Calculated properties

| Compound | Symmetry | Case | Theory | Result |
|---|---|---|---|---|
| V3Zn2 | I4/mmm | +1.5% uniaxial strain along [110] | DFT-r2SCAN | volume 13.4 Å³ per atom |
| Pb3Te2Br2 | C2/m | - | DFT-PBEsol | median energy of the optical transitions 2.845 eV |